Calculated properties

Formula & Symmetry & System & Theory & Remark & Result \\
\hline
rutile O$_{2}$Sn & P4$_{2}$/mnm, no. 136 & +3% biaxial strain in the (001) plane & PBE+D3(BJ) & - & E(ε) − E(0) 17.47 meV atom⁻¹; ⟨σ$_{∥}$⟩ (tension positive) 7.353 GPa \\
2H-CSi & P6$_{3}$mc, no. 186 & +0.8% biaxial strain in the (0001) plane & GFN1-xTB (tight binding) & - & E(ε) − E(0) 2.186 meV atom⁻¹; ⟨σ$_{∥}$⟩ (tension positive) 3.814 GPa \\
C & R$\bar{3}$m, no. 166 & -1% biaxial strain in the (0001) plane & GFN1-xTB (tight binding) & - & E(ε) − E(0) 8.264 meV atom⁻¹; ⟨σ$_{∥}$⟩ (tension positive) -15.59 GPa \\
fluorite-type PtGa2 & Fm-3m & -3% biaxial strain in the (110) plane & PBEsol & doubtful & E(ε) − E(0) 15.82 meV atom⁻¹ \\
Mg3NF3 & Pm-3m & +1.2% biaxial strain in the (111) plane & PBEsol & - & E(ε) − E(0) 2.087 meV atom⁻¹; ⟨σ$_{∥}$⟩ (tension positive) 3.022 GPa \\